DFT results

CoSrAs2 (Cmcm) | r²SCAN + SOC | MAE: 0.12 meV per magnetic atom
Pd8Fe2Sc (C2/m) | r²SCAN + SOC | MAE: 0.19 meV per magnetic atom | magnetic anisotropy field HK: 1.7 T
CsFeCl4 (caesium tetrachloroferrate(III)) (Pnma) | r²SCAN + SOC | MAE: 0.029 meV per magnetic atom
ZnPtCoTi (F-43m) | r²SCAN + SOC | MAE: -0.57 meV per magnetic atom
MnKFrCl4 (P21/m) | r²SCAN + SOC | MAE: 0.016 meV per magnetic atom